First-principles data

Formula	Functional	Shortest interatomic distance to Mo at the top of the lowest hopping barrier [angstrom]	Height above the topmost atom of the clean surface at the saddle point of the lowest-barrier hop [angstrom]	Bader charge at the transition state for the most favourable hop [e]	Magnitude of the Hirshfeld atomic spin population N↑ − N↓ of the adatom at the easiest hop's saddle point [μB]
isolated Hf adatom on Mo(100)	PBEsol	2.45	1.28	0.63	0.00